First-principles data

At the HSE06 level, an O vacancy near the interface of amorphous HfO2 on amorphous SiO2 (0.8 Å into the amorphous SiO2 from interface 1) (remark: one site in one model; a nearby site is lower; a lower state of another sort isn't counted; this method missed its lab check) shows a transition level above valence band of amorphous HfO2 (+2/0) of 1.97 eV.